Relaxed structures from a DFT study of N on O's site near the interface of amorphous Al2O3 on amorphous In3GaZn2O8

They can include metastable forms and reference structures, such as a clean host or a free molecule. Learned potentials proposed many of the starting structures, and made any amorphous part.

A periodic cell (Al52Ga10In30NO157Zn20, charge +3, net moment 2 μB), relaxed in r2SCAN:
270
Lattice="11 0 0 0 11 0 0 0 26.1985" pbc="T T T"
O 0.287 10.061 0.235
O 7.537 9.48 0.285
In 8.235 3.462 0.488
Zn 3.536 0.392 0.75
In 2.587 3.793 0.667
O 5.574 7.198 0.669
Zn 6.849 0.214 0.812
O 9.259 5.11 1.098
Ga 5.772 5.311 1.058
In 3.487 7.496 1.087
In 9.389 9.107 1.123
O 6.005 3.177 1.194
O 1.325 7.73 1.151
O 3.893 5.26 1.427
In 0.111 6.022 1.406
Zn 0.078 2.459 1.64
O 3.286 9.716 1.738
O 9.221 2.233 1.841
O 3.329 2.061 1.927
Zn 1.35 9.706 1.941
O 1.09 4.006 2.291
O 9.496 7.465 2.429
O 5.895 0.123 2.512
O 0.894 0.829 2.616
O 8.928 10.48 2.724
O 6.577 5.65 2.801
Zn 8.52 5.694 2.783
In 5.377 2.142 2.871
O 4.008 7.326 3.165
Zn 4.193 5.257 3.4
Ga 2.386 1.567 3.481
In 4.404 9.551 3.515
Ga 10.415 0.114 3.597
O 0.306 9.433 3.627
Zn 9.012 2.672 3.689
O 0.643 6.516 3.663
O 7.239 1.972 3.999
O 9.596 4.479 4.149
Ga 10.256 7.739 4.125
O 4.75 3.598 4.243
O 3.652 0.461 4.304
Zn 2.405 7.197 4.299
O 6.217 8.995 4.314
In 7.389 10.733 4.268
In 0.765 4.472 4.363
In 6.476 6.943 4.557
O 10.152 1.442 4.833
O 1.844 2.619 4.917
O 2.697 5.367 4.868
O 8.587 7.114 5.035
O 3.098 8.799 5.248
Zn 1.304 9.467 5.306
In 6.573 2.769 5.78
O 6.94 4.88 5.752
O 8.888 10.185 5.8
O 10.933 8.085 5.881
In 3.417 3.883 6.017
Zn 4.446 0.519 6.057
O 6.464 0.523 6.12
In 9.015 5.009 6.111
O 5.325 6.992 6.317
Zn 1.381 1.612 6.587
O 0.225 4.751 6.637
O 4.695 2.394 6.66
O 0.988 10.717 6.704
In 9.555 0.891 6.827
O 8.481 2.872 6.882
In 8.894 8.4 6.917
Zn 0.461 6.64 7.059
In 4.085 8.379 7.148
Zn 5.953 5.484 7.312
O 2.29 3.023 7.637
O 9.395 6.422 7.638
O 4.343 10.449 7.693
O 1.942 7.803 7.79
O 4.276 4.801 8.104
O 7.202 8.815 8.148
Ga 0.973 9.443 8.054
O 0.045 1.736 8.16
In 6.558 10.855 8.153
In 0.515 3.761 8.592
O 10.285 8.951 8.579
O 8.536 0.608 8.736
In 4.13 2.665 8.685
In 7.949 2.822 8.934
O 6.932 4.797 8.933
O 6.052 1.843 9.016
Zn 8.602 5.74 9.249
O 4.367 8.208 9.33
O 1.744 10.051 9.595
Zn 1.125 0.931 9.677
O 9.654 4.073 9.689
Zn 2.461 7.473 9.662
In 3.836 10.337 9.9
O 3.013 1.432 10.044
In 5.011 5.297 10.022
In 6.653 8.367 10.124
Ga 10.237 8.123 10.243
O 5.996 10.4 10.263
O 8.595 7.25 10.433
O 1.428 3.927 10.531
O 0.694 7.049 10.542
In 9.134 0.312 10.796
O 4.577 3.408 10.75
Zn 6.027 1.917 10.999
O 8.048 2.118 11.027
O 3.317 6.314 10.983
O 10.931 1.418 11.161
O 6.147 6.531 11.199
Ga 2.854 2.971 11.397
O 9.853 9.486 11.411
In 9.62 3.344 11.709
In 1.508 5.62 11.895
O 3.673 9.648 11.968
Zn 8.029 6.484 12.189
In 4.527 7.596 12.163
O 6.281 8.698 12.516
O 5.491 1.286 12.671
N 2.394 1.524 12.749
Zn 5.51 10.427 12.726
O 8.394 4.682 12.781
O 2.74 4.21 12.851
Ga 0.323 1.122 13.039
O 9.592 0.304 13.169
Ga 9.828 9.296 13.337
O 10.767 2.882 13.452
O 8.684 7.757 13.479
In 2.308 9.393 13.495
O 0.471 8.383 13.642
O 0.3 5.633 13.669
O 3.051 1.55 13.785
O 3.368 7.487 13.811
O 5.829 3.886 14.073
Zn 4.06 4.531 14.087
Ga 5.992 2.035 14.232
O 1.034 10.946 14.344
Al 7.652 4.21 14.358
O 7.798 2.384 14.531
In 7.084 8.496 14.542
Al 10.803 4.212 14.587
O 6.298 10.412 14.667
Al 0.509 7.018 14.764
O 9.225 9.742 15.116
In 9.051 0.861 15.23
O 9.264 4.427 15.444
O 7.198 5.699 15.371
O 2.895 9.363 15.542
O 4.017 5.688 15.717
Al 3.526 7.608 15.681
O 1.861 6.756 15.837
O 5.276 1.546 15.914
O 10.193 7.126 15.941
O 5.543 7.654 15.866
Al 1.618 10.491 16.022
O 0.789 4.219 16.053
O 2.996 3.373 16.292
Al 8.711 6.176 16.256
Al 6.062 10.993 16.294
Al 2.384 5.104 16.414
Al 5.672 5.808 16.355
O 10.38 2.116 16.49
Al 9.732 8.788 16.498
Al 1.284 2.582 16.683
O 8.079 8.012 16.737
O 7.737 0.283 16.844
O 1.967 0.999 16.794
O 0.267 9.657 16.89
Al 4.497 2.765 16.96
Al 9.431 3.51 17.198
O 5.613 4.136 17.194
O 5.418 9.748 17.356
Al 6.433 8.176 17.481
O 8.719 5.153 17.732
O 3.684 7.689 17.712
O 7.849 2.825 17.796
O 6.408 6.344 17.988
Al 7.065 4.413 18.186
O 2.263 5.268 18.2
Al 4.017 9.303 18.325
O 2.574 10.202 18.263
Al 7.773 1.167 18.363
O 4.117 1.928 18.448
O 1.36 2.625 18.566
Al 0.829 9.61 18.615
Al 2.474 1.015 18.689
Al 2.569 6.887 18.834
O 10.16 3.489 18.96
O 1.217 7.957 19.084
O 6.341 0.56 19.169
Al 1.06 4.363 19.209
O 6.717 8.513 19.223
O 10.069 9.107 19.158
O 9.244 0.883 19.311
O 0.746 0.255 19.431
Al 10.787 1.851 19.431
O 10.97 5.733 19.443
Al 7.099 6.797 19.711
Al 9.315 5.034 19.821
O 7.362 4.713 19.91
Al 10.566 7.442 19.866
Al 4.961 1.523 20.004
O 8.827 6.812 19.958
O 4.438 9.319 20.116
Al 9.387 10.339 20.212
Al 6.277 9.965 20.293
O 3.199 0.892 20.441
O 3.341 6.712 20.42
O 1.836 4.253 20.858
O 5.831 6.385 20.892
O 5.807 2.813 20.986
O 7.888 10.204 21.036
O 0.406 1.946 21.136
Al 4.725 7.758 21.247
Al 0.923 0.216 21.382
O 5.447 0.345 21.382
Al 6.041 4.627 21.358
O 9.735 4.63 21.533
O 1.988 9.786 21.479
Al 3.701 10.46 21.476
Al 2.882 5.502 21.619
O 0.026 7.466 21.58
O 10.366 10.43 21.647
O 6.079 8.787 21.933
Al 1.307 3.071 22.089
O 4.284 4.593 22.23
Al 6.436 1.653 22.327
Al 10.977 5.767 22.449
Al 1.59 8.152 22.355
O 3.531 8.194 22.546
Al 7.467 9.575 22.641
O 8.102 2.292 22.685
O 1.756 6.286 22.716
O 7.099 4.849 22.846
Al 8.752 4.112 22.944
O 2.697 2.438 23.033
O 0.95 0.451 23.323
O 0.514 4.032 23.284
O 3.878 10.872 23.296
O 8.916 8.928 23.441
Al 10.392 10.036 23.363
O 6.918 0.079 23.529
Al 4.086 3.412 23.546
O 5.521 2.381 23.708
O 9.705 5.897 23.701
O 0.67 8.829 23.838
Al 2.562 0.854 23.853
O 4.929 6.408 24.157
Al 4.078 7.89 24.193
Al 8.531 1.571 24.272
Al 6.496 5.759 24.264
Al 5.324 10.791 24.343
Al 9.187 7.402 24.394
O 9.791 0.336 24.536
O 9.273 3.369 24.601
O 7.495 7.133 24.835
O 5.325 9.085 24.809
Al 0.016 3.829 24.951
O 3.982 3.392 25.333
O 2.753 8.057 25.33
Al 0.439 0.598 25.388
O 2.252 0.599 25.529
Al 5.657 2.582 25.617
O 6.581 4.614 25.622
Al 0.955 8.405 25.606
O 7.432 1.768 25.676
O 5.137 0.75 25.842
O 10.209 7.751 25.795
Al 6.508 8.229 25.828
O 0.356 2.314 25.873
O 0.987 4.925 25.95

A periodic cell (Al52Ga10In30NO157Zn20, charge +2, net moment 1 μB), relaxed in r2SCAN:
270
Lattice="11 0 0 0 11 0 0 0 26.1985" pbc="T T T"
O 0.315 10.081 0.225
O 7.546 9.487 0.285
In 8.242 3.471 0.491
In 2.586 3.771 0.671
O 5.578 7.199 0.678
Zn 6.873 0.227 0.817
Zn 3.566 0.38 0.761
O 9.276 5.111 1.095
Ga 5.772 5.307 1.065
In 3.487 7.486 1.083
In 9.403 9.12 1.122
O 6.008 3.173 1.196
O 1.331 7.738 1.15
O 3.892 5.247 1.424
In 0.126 6.022 1.418
Zn 0.077 2.436 1.643
O 3.296 9.704 1.735
O 9.218 2.226 1.833
O 3.335 2.048 1.933
Zn 1.359 9.724 1.941
O 1.099 3.973 2.299
O 9.495 7.464 2.41
O 5.896 0.116 2.503
O 0.894 0.81 2.625
O 8.927 10.486 2.714
O 6.589 5.629 2.79
Zn 8.532 5.686 2.785
In 5.376 2.134 2.872
O 4 7.299 3.157
Zn 4.164 5.231 3.403
Ga 2.388 1.555 3.486
In 4.397 9.525 3.52
Ga 10.411 0.093 3.614
O 0.632 6.482 3.633
O 0.298 9.413 3.614
Zn 9.001 2.649 3.686
O 7.23 1.958 3.999
O 9.589 4.456 4.137
Ga 10.248 7.713 4.108
O 4.737 3.583 4.247
O 3.651 0.437 4.294
Zn 2.388 7.168 4.282
O 6.215 8.968 4.301
In 7.377 10.714 4.261
In 0.753 4.438 4.373
In 6.466 6.908 4.544
O 10.145 1.432 4.833
O 1.842 2.594 4.923
O 2.676 5.343 4.867
O 8.575 7.083 4.999
O 3.082 8.767 5.222
Zn 1.289 9.431 5.297
In 6.544 2.74 5.784
O 6.934 4.846 5.751
O 8.897 10.163 5.764
O 10.928 8.036 5.855
In 3.404 3.879 6.043
Zn 4.425 0.49 6.057
O 6.449 0.496 6.107
In 9.008 4.955 6.109
O 5.268 6.91 6.26
Zn 1.368 1.584 6.591
O 0.204 4.71 6.633
O 4.664 2.361 6.659
O 0.994 10.679 6.689
In 9.539 0.863 6.828
O 8.456 2.837 6.872
In 8.879 8.367 6.881
Zn 0.434 6.6 7.072
In 4.056 8.309 7.117
Zn 5.933 5.451 7.31
O 2.262 3.008 7.636
O 9.361 6.389 7.61
O 4.334 10.379 7.656
O 1.922 7.758 7.778
Ga 0.954 9.404 8.037
O 0.037 1.686 8.134
O 4.252 4.76 8.098
O 7.167 8.763 8.072
In 6.538 10.817 8.141
O 10.266 8.885 8.529
In 0.502 3.699 8.628
O 8.501 0.573 8.717
In 4.079 2.616 8.702
In 7.905 2.789 8.917
O 6.89 4.769 8.932
O 6.01 1.801 9.011
Zn 8.57 5.71 9.224
O 4.365 8.1 9.251
O 9.629 4.065 9.649
O 1.704 9.972 9.595
Zn 1.094 0.873 9.733
Zn 2.441 7.461 9.685
In 3.821 10.266 9.84
O 3.021 1.306 9.978
In 4.949 5.251 10.033
In 6.615 8.286 10.048
Ga 10.231 8.068 10.206
O 6.004 10.308 10.227
O 8.567 7.222 10.402
O 0.668 6.957 10.503
O 1.468 3.834 10.552
In 9.069 0.295 10.801
O 4.501 3.357 10.769
Zn 5.985 1.978 11.011
O 7.974 2.138 10.991
O 3.304 6.289 11.021
O 10.791 1.5 11.051
O 6.127 6.491 11.182
O 9.884 9.455 11.338
Ga 2.826 2.81 11.535
In 9.548 3.349 11.672
O 3.708 9.481 11.825
In 1.523 5.517 11.876
Zn 8.015 6.491 12.188
In 4.556 7.525 12.217
O 6.288 8.671 12.546
N 2.131 1.315 12.605
Zn 5.493 10.405 12.616
O 5.532 1.264 12.672
O 8.359 4.689 12.787
O 2.737 4.128 12.934
O 9.51 0.282 13.03
Ga 0.242 1.178 13
Ga 9.818 9.32 13.264
O 2.936 0.6 13.365
O 10.717 2.97 13.389
O 8.712 7.762 13.445
In 2.429 9.494 13.485
O 0.33 5.724 13.64
O 0.532 8.57 13.686
O 3.42 7.612 13.874
O 5.869 3.785 14.126
Zn 4.077 4.363 14.184
Ga 6.117 1.918 14.254
Al 7.67 4.178 14.381
Al 10.824 4.282 14.542
In 7.12 8.567 14.527
O 7.909 2.347 14.563
O 0.502 0.353 14.708
Al 0.554 7.116 14.729
O 6.28 10.465 14.667
O 9.164 9.731 15.055
In 9.285 0.856 15.245
O 9.301 4.465 15.448
O 7.207 5.692 15.378
O 2.741 9.451 15.572
O 4.031 5.72 15.706
Al 3.507 7.675 15.711
O 1.868 6.793 15.837
O 10.208 7.165 15.885
O 5.572 7.693 15.881
O 5.344 1.56 15.96
O 0.846 4.228 15.981
Al 1.464 10.608 16.018
Al 8.735 6.194 16.229
Al 6.136 0.012 16.317
O 3.046 3.386 16.259
Al 5.68 5.846 16.349
Al 2.405 5.13 16.385
Al 9.718 8.813 16.442
O 10.412 2.181 16.627
Al 1.288 2.602 16.683
O 8.104 8.02 16.752
O 7.823 0.294 16.85
O 1.999 1.028 16.87
Al 4.538 2.782 16.966
O 0.19 9.71 16.952
Al 9.438 3.558 17.231
O 5.618 4.178 17.213
O 5.442 9.779 17.371
Al 6.456 8.201 17.484
O 8.736 5.202 17.734
O 3.676 7.744 17.699
O 7.857 2.87 17.816
O 6.416 6.377 18.004
Al 7.075 4.463 18.19
O 2.262 5.303 18.178
Al 4.027 9.352 18.328
Al 7.81 1.201 18.355
O 2.577 10.229 18.355
O 4.137 1.973 18.467
O 1.379 2.68 18.588
Al 2.491 1.053 18.71
Al 0.826 9.65 18.654
Al 2.568 6.923 18.819
O 10.17 3.549 19
O 1.219 7.986 19.093
O 6.371 0.596 19.168
Al 1.076 4.405 19.218
O 6.739 8.545 19.232
O 10.099 9.153 19.263
O 9.254 0.942 19.351
Al 10.805 1.903 19.437
O 0.747 0.303 19.468
O 10.995 5.776 19.484
Al 7.117 6.829 19.718
Al 9.336 5.071 19.845
O 7.378 4.753 19.919
Al 10.577 7.486 19.9
Al 4.988 1.562 20.006
O 8.842 6.843 19.985
O 4.462 9.356 20.125
Al 6.3 10.003 20.288
Al 9.405 10.406 20.253
O 3.359 6.746 20.403
O 3.221 0.943 20.465
O 1.863 4.292 20.865
O 5.847 6.421 20.903
O 5.831 2.848 20.997
O 7.899 10.242 21.055
O 0.42 1.993 21.16
Al 4.74 7.796 21.24
Al 0.93 0.264 21.41
O 5.471 0.379 21.384
Al 6.062 4.66 21.36
O 2 9.831 21.507
Al 3.716 10.504 21.474
O 9.749 4.661 21.557
Al 2.906 5.544 21.614
O 0.035 7.502 21.616
O 10.369 10.497 21.699
O 6.088 8.814 21.948
Al 1.337 3.113 22.097
O 4.304 4.629 22.232
Al 6.451 1.681 22.33
Al 1.605 8.186 22.368
Al 10.997 5.794 22.466
O 3.545 8.208 22.548
Al 7.477 9.597 22.647
O 8.118 2.311 22.693
O 1.777 6.316 22.72
O 7.116 4.871 22.856
O 2.725 2.472 23.038
Al 8.767 4.128 22.956
O 0.542 4.065 23.299
O 3.902 10.898 23.299
O 0.976 0.499 23.368
Al 10.388 10.045 23.39
O 6.934 0.098 23.542
Al 4.109 3.45 23.549
O 8.919 8.939 23.452
O 5.541 2.412 23.713
O 9.726 5.913 23.726
Al 2.6 0.894 23.868
O 0.686 8.861 23.85
O 4.936 6.413 24.177
Al 4.088 7.897 24.194
Al 8.544 1.581 24.277
Al 6.506 5.769 24.276
Al 5.342 10.796 24.348
Al 9.191 7.415 24.406
O 9.8 0.349 24.553
O 9.291 3.381 24.607
O 7.502 7.141 24.85
O 5.333 9.091 24.817
Al 0.031 3.849 24.96
O 3.993 3.403 25.337
O 2.761 8.063 25.329
Al 0.475 0.617 25.365
O 2.291 0.629 25.544
Al 5.666 2.588 25.619
O 6.59 4.62 25.63
Al 0.966 8.424 25.614
O 7.444 1.781 25.678
O 5.155 0.758 25.842
O 10.217 7.778 25.795
Al 6.512 8.235 25.841
O 0.383 2.331 25.874
O 1.004 4.94 25.963

A periodic cell (Al52Ga10In30NO157Zn20, charge +3), relaxed in r2SCAN:
270
Lattice="11 0 0 0 11 0 0 0 26.1985" pbc="T T T"
O 0.289 10.059 0.234
O 7.538 9.477 0.286
In 8.236 3.461 0.485
In 2.587 3.791 0.667
O 5.574 7.195 0.669
Zn 6.852 0.212 0.813
Zn 3.536 0.391 0.751
O 9.259 5.109 1.096
Ga 5.772 5.307 1.058
In 3.489 7.494 1.088
In 9.39 9.106 1.123
O 6.004 3.175 1.194
O 1.327 7.728 1.152
O 3.892 5.257 1.429
In 0.112 6.021 1.406
Zn 0.078 2.458 1.639
O 3.287 9.714 1.738
O 9.221 2.234 1.84
O 3.329 2.061 1.927
Zn 1.351 9.706 1.941
O 1.09 4.005 2.293
O 9.498 7.463 2.427
O 5.895 0.123 2.512
O 0.895 0.83 2.618
O 8.928 10.482 2.72
O 6.579 5.647 2.799
Zn 8.521 5.693 2.781
In 5.375 2.141 2.872
O 4.012 7.323 3.166
Zn 4.192 5.252 3.402
Ga 2.385 1.57 3.483
In 4.405 9.552 3.515
Ga 10.414 0.115 3.596
O 0.304 9.433 3.624
Zn 9.01 2.676 3.687
O 0.644 6.516 3.664
O 7.238 1.974 3.997
O 9.597 4.481 4.149
Ga 10.256 7.739 4.123
O 4.751 3.595 4.248
O 3.654 0.464 4.3
Zn 2.407 7.196 4.298
O 6.218 8.997 4.312
In 7.388 10.735 4.266
In 0.766 4.472 4.364
In 6.475 6.943 4.552
O 10.152 1.447 4.829
O 1.846 2.621 4.921
O 2.698 5.366 4.87
O 8.586 7.117 5.033
O 3.098 8.801 5.242
Zn 1.304 9.469 5.301
O 6.94 4.884 5.744
In 6.566 2.774 5.776
O 8.889 10.19 5.794
O 10.932 8.088 5.879
In 3.416 3.889 6.029
Zn 4.444 0.524 6.054
O 6.462 0.527 6.117
In 9.014 5.01 6.11
O 5.325 6.995 6.314
Zn 1.378 1.617 6.587
O 0.227 4.751 6.639
O 4.691 2.394 6.665
O 0.991 10.72 6.697
In 9.55 0.898 6.822
O 8.475 2.878 6.88
In 8.892 8.404 6.91
Zn 0.461 6.641 7.055
In 4.085 8.383 7.144
Zn 5.954 5.487 7.305
O 2.288 3.02 7.65
O 9.396 6.426 7.636
O 4.343 10.451 7.688
O 1.941 7.81 7.781
Ga 0.968 9.45 8.048
O 4.273 4.8 8.092
O 7.202 8.82 8.146
In 6.554 10.858 8.148
O 0.043 1.739 8.153
In 0.512 3.764 8.597
O 10.278 8.964 8.572
O 8.53 0.614 8.727
In 4.123 2.659 8.694
In 7.943 2.826 8.934
O 6.93 4.803 8.925
O 6.047 1.844 9.018
Zn 8.602 5.74 9.245
O 4.371 8.216 9.328
O 1.74 10.049 9.592
Zn 1.13 0.939 9.675
O 9.649 4.072 9.689
Zn 2.454 7.49 9.652
In 3.836 10.339 9.896
In 5.007 5.316 10.005
O 3.02 1.415 10.069
In 6.66 8.372 10.124
Ga 10.227 8.134 10.233
O 5.997 10.405 10.264
O 8.592 7.25 10.429
O 1.432 3.959 10.533
O 0.685 7.067 10.531
O 4.583 3.428 10.743
In 9.134 0.315 10.781
Zn 6.022 1.907 10.998
O 8.039 2.113 11.028
O 3.31 6.334 10.97
O 10.915 1.429 11.14
O 6.146 6.533 11.194
Ga 2.87 3.037 11.407
O 9.838 9.488 11.409
In 9.624 3.329 11.709
In 1.488 5.658 11.894
O 3.659 9.671 11.98
In 4.524 7.609 12.146
Zn 8.032 6.475 12.184
O 6.282 8.7 12.508
O 5.459 1.287 12.669
Zn 5.519 10.428 12.723
N 2.313 1.735 12.812
O 8.403 4.677 12.78
O 2.751 4.3 12.864
Ga 0.344 1.095 13.033
O 9.61 0.298 13.172
Ga 9.829 9.29 13.336
O 10.78 2.872 13.45
O 8.681 7.752 13.475
In 2.31 9.366 13.516
O 0.468 8.36 13.632
O 0.279 5.628 13.668
O 3.042 1.585 13.754
O 3.396 7.479 13.816
O 5.836 3.9 14.061
Zn 4.096 4.612 14.066
Ga 5.975 2.049 14.222
Al 7.657 4.207 14.356
O 1.051 10.912 14.356
O 7.787 2.377 14.52
In 7.082 8.488 14.539
Al 10.798 4.203 14.585
O 6.297 10.403 14.663
Al 0.502 7.005 14.766
O 9.225 9.736 15.115
In 9.049 0.859 15.223
O 9.261 4.415 15.446
O 7.201 5.696 15.375
O 2.91 9.348 15.559
O 4.024 5.689 15.738
Al 3.536 7.599 15.693
O 1.864 6.745 15.826
O 5.269 1.544 15.904
O 10.193 7.119 15.946
O 5.552 7.65 15.873
Al 1.63 10.478 16.032
O 0.784 4.211 16.052
O 2.991 3.361 16.285
Al 8.71 6.172 16.264
Al 6.06 10.991 16.287
Al 2.382 5.093 16.41
Al 5.68 5.805 16.367
O 10.377 2.107 16.492
Al 9.735 8.784 16.497
Al 1.277 2.573 16.686
O 8.084 8.009 16.743
O 7.734 0.282 16.838
O 1.966 0.992 16.799
O 0.27 9.647 16.895
Al 4.494 2.761 16.956
Al 9.431 3.503 17.2
O 5.615 4.129 17.197
O 5.42 9.748 17.357
Al 6.439 8.177 17.484
O 8.72 5.146 17.735
O 3.687 7.682 17.717
O 7.851 2.817 17.799
O 6.413 6.34 17.994
Al 7.067 4.403 18.192
O 2.261 5.262 18.197
Al 4.02 9.299 18.325
O 2.574 10.195 18.264
Al 7.774 1.159 18.362
O 4.119 1.922 18.445
O 1.36 2.62 18.568
Al 0.829 9.604 18.62
Al 2.475 1.01 18.689
Al 2.571 6.88 18.836
O 10.16 3.483 18.962
O 1.219 7.95 19.087
O 6.343 0.555 19.171
Al 1.06 4.358 19.209
O 6.72 8.511 19.226
O 10.072 9.101 19.165
O 9.245 0.875 19.311
O 0.747 0.249 19.435
Al 10.787 1.845 19.433
O 10.971 5.727 19.445
Al 7.101 6.794 19.714
Al 9.316 5.029 19.824
O 7.364 4.707 19.914
Al 10.567 7.437 19.869
Al 4.962 1.519 20.003
O 8.829 6.807 19.961
O 4.439 9.315 20.117
Al 9.387 10.334 20.216
Al 6.278 9.962 20.296
O 3.201 0.887 20.44
O 3.344 6.705 20.421
O 1.838 4.249 20.858
O 5.833 6.382 20.894
O 5.806 2.81 20.986
O 7.889 10.201 21.04
O 0.406 1.941 21.139
Al 4.726 7.753 21.248
Al 0.923 0.212 21.386
O 5.448 0.341 21.383
Al 6.042 4.622 21.36
O 9.736 4.625 21.535
O 1.989 9.783 21.482
Al 3.702 10.457 21.476
Al 2.883 5.497 21.62
O 0.027 7.462 21.583
O 10.366 10.426 21.651
O 6.079 8.783 21.935
Al 1.308 3.067 22.09
O 4.285 4.589 22.231
Al 6.435 1.649 22.326
Al 1.591 8.148 22.357
Al 10.979 5.762 22.452
O 3.531 8.19 22.547
Al 7.467 9.571 22.644
O 8.101 2.287 22.684
O 1.757 6.282 22.717
O 7.1 4.845 22.848
Al 8.752 4.106 22.945
O 2.699 2.433 23.033
O 0.951 0.449 23.327
O 0.516 4.028 23.285
O 3.88 10.868 23.297
O 8.916 8.923 23.444
Al 10.391 10.031 23.366
O 6.92 0.076 23.532
Al 4.087 3.409 23.547
O 5.522 2.377 23.709
O 9.708 5.892 23.705
O 0.671 8.825 23.839
Al 2.564 0.851 23.855
O 4.931 6.405 24.157
Al 4.079 7.887 24.193
Al 8.528 1.563 24.271
Al 6.497 5.755 24.264
Al 5.325 10.788 24.344
Al 9.188 7.397 24.397
O 9.79 0.332 24.537
O 9.273 3.364 24.6
O 7.496 7.129 24.837
O 5.327 9.082 24.809
Al 0.015 3.826 24.952
O 3.982 3.389 25.333
O 2.754 8.055 25.33
Al 0.44 0.596 25.386
O 2.254 0.598 25.53
Al 5.657 2.578 25.618
O 6.582 4.611 25.622
Al 0.957 8.403 25.607
O 7.432 1.766 25.677
O 5.137 0.747 25.843
O 10.211 7.749 25.797
Al 6.51 8.226 25.828
O 0.356 2.312 25.873
O 0.987 4.923 25.95
